Simulation summary

HfO2 in the antipolar Pbca structure, dual-substituted on the cation sublattice with 6.25% Sr and 12.5% Nb, fully relaxed, single Hf26Nb4Sr2O64 SQS | DFT (LDA) (remark: not checked against measurements) | calculated band gap (counting any defect levels): 2.44 eV